Calculated properties

According to DFT-r2SCAN, Pd₉Sc₂Ca (P4/mmm) has a calculated band gap of 0.00 eV.